DFT results

r²SCAN run on Fr6Rb2Cu5Ag3 in Fmmm finished: mean distance from Cu to its 8 nearest neighbours = 3.777 Å